Crystal, Case, Method, Remark, Result
interstitial O in amorphous InGaZnO4 of low density (5.53 g/cm³), "at a site where it rests at charge 0 as a peroxide ion, with O bonded to In at 2.29 Å, In at 2.29 Å, and O bonded to In at 2.12 Å, In at 2.22 Å, In at 2.31 Å, Fermi level at the conduction band minimum, against ½O2", r²SCAN, "a learned potential made the glass; not checked against measurements, and a related check on crystals missed; one site in one model; a lower form exists", formation energy of the defect in the -2 charge state -0.98 eV
"zinc substituting for silicon near the interface of amorphous SiO2 on amorphous InGaZnO4, model 2", "1.9 Å into the amorphous SiO2 from interface 2, at a site bonded to 4 O, Fermi level at the VBM of amorphous InGaZnO4, against hcp Zn and Si", HSE06, one site in one model; includes a wider rearrangement of the stack; a hybrid's energy for a metal is a doubtful reference; not checked against measurements, "formation energy, charge state 0 7.31 eV; formation energy, charge state -1 9.24 eV"
Si on Hf's site near the interface of amorphous HfO2 on amorphous InGaZn4O7, "1.2 Å into the amorphous HfO2 from interface 1, at a site bonded to 5 O, Fermi level at the VBM of amorphous InGaZn4O7, against Si and hcp Hf", r²SCAN, one site in one model; includes a wider rearrangement of the stack; not checked against measurements, "formation energy, charge state 0 1.88 eV"
CH2/Ru(0001) with 1.3 preadsorbed C6H5C2H5 per nm², "1.59 nm² cell, PhEt: ethylbenzene", rev-vdW-DF2, this method missed its lab check on clean surfaces, formation energy w.r.t. CH4(g) + H2(g) 0.45 eV
adsorbed NH2NH on Mo(321) with preadsorbed CO at 9.0 per nm², 1.11 nm² cell, r2SCAN+rVV10//rev-vdW-DF2, "the same calculation in rev-vdW-DF2 missed its lab check on clean surfaces; the layer rearranges into a higher form than its reference, and a lower one may exist; the layer has a lower arrangement that the search missed; the search may have missed a lower arrangement of the layer", formation energy w.r.t. NH3(g) + H2(g) -0.19 eV; ΔΔE_ads vs. clean surface (positive = weaker binding) 0.16 eV
ring fragment cyclo[C(CHCH2)CHCHCHCH] adsorbed on the Al-terminated NiAl(100) facet, -, optB88-vdW//rev-vdW-DF2, the same calculation in rev-vdW-DF2 missed its lab check, formation energy w.r.t. CH4(g) + H2(g) 4.99 eV
oxygen vacancy in amorphous indium–tungsten oxide (In:W atomic ratio 5:1), "mean over sites, Fermi level at the conduction band minimum, against ½O2", HSE06 (relaxed in HSE06), "a learned potential made the glass; not checked against measurements; single trapped electrons weren't searched, and may be lower in hybrids", formation energy of the defect in the +2 charge state 3.40 eV
H interstitial near the Al2O3–Si(001) interface, "0.8 Å into the Si from interface 1, the upper (001) face of Si against Al2O3, bonded to 1 O at charge +1, bonded to 1 Si at charge -1, Fermi level at the VBM of Si, against H2 molecules", HISS, one site in one model; its depth differs with its charge; not checked against measurements, "formation energy, charge state +1 -0.53 eV"
O_i near the a-Al2O3/a-InGaZn4O7 interface, "4.3 Å into the amorphous InGaZn4O7 from interface 1, bonded to 1 Ga + 1 In + 2 Zn at charge 0, bonded to 2 Al + 1 In + 1 Zn at charge -2, Fermi level at the VBM of amorphous InGaZn4O7, against O2 molecules", HSE06, one site in one model; its depth differs with its charge; not checked against measurements, "formation energy, charge state -1 3.40 eV"
near-interfacial O vacancy in the HfO2/GaAs(001) heterostructure (Ga-terminated substrate), "2.3 Å into the amorphous HfO2 from interface 2, the lower cation-terminated (001) face of GaAs against HfO2, at a site bonded to 3 Hf, Fermi level at the VBM of GaAs, against O2 molecules", r²SCAN, one site in one model; not checked against measurements, "formation energy, charge state 0 6.98 eV"
an O vacancy near the interface of GeO2 on Ge(001), "2.7 Å into the amorphous GeO2 from interface 1, at a site bonded to 2 Ge, Fermi level at the VBM of Ge, against O2 molecules", HISS, one site in one model; includes a wider rearrangement of the stack; its rebonding leaves an atom further out short of a bond; not converged with the cell's size; not checked against measurements, "formation energy, charge state -2 5.55 eV"
cyclo[CCCHCHCHCH] adsorbed on Ru/Si-terminated CsCl-type RuSi(110) precovered with 12.3 Si per nm², 0.97 nm² cell, r2SCAN+rVV10//rev-vdW-DF2, the same calculation in rev-vdW-DF2 missed its lab check on clean surfaces, formation energy w.r.t. CH4(g) + H2(g) 6.94 eV; ΔΔE_ads vs. clean surface (positive = weaker binding) -0.99 eV
interstitial potassium near the Si(001)/SiO2 interface (model 2), "0.4 Å into the amorphous SiO2 from interface 1, bonded to 6 O at charge +1, Fermi level at the VBM of Si, against bcc K", HISS, one site in one model; a hybrid's energy for a metal is a doubtful reference; not checked against measurements, "formation energy, charge state +1 -2.36 eV"
adsorbed SiH2Cl on the Si-terminated CoSi2(111) slab with a preadsorbed iPr-amd coverage of 1.3 nm⁻², "1.49 nm² cell, iPr-amd: N,N'-diisopropylacetamidinate", RPBE//rev-vdW-DF2, the same calculation in rev-vdW-DF2 missed its lab check on clean surfaces, "formation energy referenced to gas-phase SiH4, HCl and H2 -0.34 eV"
cyclo[C(CH3)(O)CHCCHCH] adsorbed on Rh(100), -, optB88-vdW//rev-vdW-DF2, the same calculation in rev-vdW-DF2 missed its lab check, "formation energy referenced to gas-phase CH4, H2O and H2 5.58 eV"
O_i near the a-HfO2/a-InGa3Zn2O8 interface, "3.4 Å into the amorphous HfO2 from interface 2, bonded to 2 Hf + 1 O at charge +2, bonded to 3 Hf at charge -2, Fermi level at the VBM of amorphous InGa3Zn2O8, against O2 molecules", r²SCAN, one site in one model; the defect moves or rebonds away from this site; its depth differs with its charge; not checked against measurements, "formation energy, charge state -1 1.52 eV; formation energy, charge state -2 1.94 eV"
Al(CH3CH(CH2)CH3)F adsorbed on Al-terminated D023-ZrAl3(110), -, RPBE//rev-vdW-DF2, the same calculation in rev-vdW-DF2 missed its lab check, "formation energy (reference phases: Al(s), CH4(g), HF(g), H2(g)) 1.20 eV"
O vacancy holding one H in amorphous In-Nb oxide (In:Nb = 5:1), "mean over sites, Fermi level at the conduction band minimum, against ½O2 and ½H2", HSE06 (relaxed in HSE06), "a learned potential made the glass; not checked against measurements; single trapped electrons weren't searched, and may be lower in hybrids", formation energy of the defect in the +1 charge state 3.07 eV
RuHCl(CO)3 adsorbed on Al/Ru-terminated RuAl(110), -, optB88-vdW//rev-vdW-DF2, the same calculation in rev-vdW-DF2 missed its lab check, "ΔE_form, energy zero set by solid Ru and CH4, H2O, HCl and H2 gases 1.63 eV"
substitutional C on the Si site near the SiO2/4H-SiC(11-20) interface, "6.8 Å into the 4H-SiC from interface 1, at a site bonded to 4 C, Fermi level at the VBM of 4H-SiC, against graphite and Si", HSE06, one site in one model; not checked against measurements, "formation energy, charge state 0 3.80 eV"
Al(CH3CH(CH2)CH3)2Cp adsorbed on Al/Cu-terminated θ-CuAl2(101), -, rev-vdW-DF2, this method missed its lab check, "energy of formation from gaseous Al(CH3CH(CH2)CH3)2Cp -1.44 eV; ΔEf (vs. Al(s), CH4(g), H2(g)) 9.46 eV"
CH3CCHC adsorbed on Al-terminated Ni2Al3(10-11), -, RPBE//rev-vdW-DF2, the same calculation in rev-vdW-DF2 missed its lab check, formation energy w.r.t. CH4(g) + H2(g) 4.56 eV
an O vacancy near the interface of ZrO2/SiO2 on Si(001), "3.7 Å into the amorphous ZrO2 from interface 3, the second interface of SiO2 with ZrO2, at a site bonded to 3 Zr, Fermi level at the VBM of Si, against O2 molecules", HISS, one site in one model; a lower structure may be missing; not checked against measurements, "formation energy, charge state +2 5.05 eV"
O vacancy holding one H in amorphous In-Sn oxide (In:Sn = 1:1), "mean over sites, Fermi level at the conduction band minimum, against ½O2 and ½H2", HISS, "a learned potential made the glass; not checked against measurements; some of its traps are shallow in r2SCAN, and may ionise in a larger cell; at some sites another trap is over 1 eV lower", formation energy of the defect in the -1 charge state 4.58 eV
amorphous gallium zinc oxide (Ga:Zn = 5:1 in atomic ratio) with interstitial fluorine, "at a site where it rests at charge -1 as a fluoride ion, with F bonded to Ga at 1.94 Å, Ga at 1.96 Å, Fermi level at the conduction band minimum, against ½F2", HSE06 (relaxed in HSE06), a learned potential made the glass; not checked against measurements; one site in one model, formation energy of the defect in the -1 charge state -3.57 eV
Ni on Si's site near the interface of pseudomorphic Si0.75Ge0.25 on Si(001), "1.9 Å into the Si from interface 1, at a site bonded to 4 Si, Fermi level at the VBM of Si0.75Ge0.25, against fcc Ni and Si", r²SCAN, one site in one model; not checked against measurements, "formation energy, charge state +2 2.11 eV; formation energy, charge state +1 1.82 eV; formation energy, charge state 0 1.66 eV; formation energy, charge state -1 1.92 eV; formation energy, charge state -2 2.53 eV"
V_Ga near the Al2O3/In0.5Ga0.5As(110) interface, "9.1 Å into the In0.5Ga0.5As from interface 2, the lower (110) face of In0.5Ga0.5As against Al2O3, at a site bonded to 4 As, Fermi level at the VBM of In0.5Ga0.5As, against α-Ga", HISS, one site in one model; the defect moves or rebonds away from this site; a hybrid's energy for a metal is a doubtful reference; not checked against measurements, "formation energy, charge state +3 3.10 eV; formation energy, charge state +2 3.38 eV; formation energy, charge state +1 3.01 eV; formation energy, charge state 0 4.04 eV"
SiFI/Ti5Si3(0001) with mixed Si/Ti termination, -, rev-vdW-DF2, this method missed its lab check; the program warned about an electronic state, "E_form using HF, SiH4, HI and H2 gases as references -3.88 eV"
interstitial O near the interface of HfO2/SiO2 on Si(110), "0.7 Å into the amorphous SiO2 from interface 1, the upper (110) face of Si against SiO2, bonded to 2 Si at charge 0, bonded to 2 Si at charge -2, Fermi level at the VBM of Si, against O2 molecules", HSE06, one site in one model; the defect moves or rebonds away from this site; not checked against measurements, "formation energy, charge state 0 -3.94 eV"
amorphous indium gallium oxide (In:Ga = 1:5 in atomic ratio) with interstitial chlorine, "at a site where it rests at charge -1 as a chloride ion, with Cl bonded to Ga at 2.51 Å, Fermi level at the conduction band minimum, against ½Cl2", r²SCAN, a learned potential made the glass; not checked against measurements; one site in one model, formation energy of the defect in the -1 charge state -1.76 eV
SiH3SiHSiH3 on Mo3Si(110) with Si termination and an I precoverage of 5.9 per nm², 1.35 nm² cell, optB88-vdW//rev-vdW-DF2, the same calculation in rev-vdW-DF2 missed its lab check on clean surfaces; an adsorbate has partly split, formation energy w.r.t. SiH4(g) + H2(g) 0.69 eV; ΔΔE_ads vs. clean surface (positive = weaker binding) 2.52 eV
CH2C on Al/Rh-terminated RhAl(110) with 15.8 preadsorbed Al atoms/nm², 1.01 nm² cell, optB88-vdW//rev-vdW-DF2, the same calculation in rev-vdW-DF2 missed its lab check on clean surfaces; the surface itself rearranges, formation energy w.r.t. CH4(g) + H2(g) 2.01 eV; ΔΔE_ads vs. clean surface (positive = weaker binding) -0.64 eV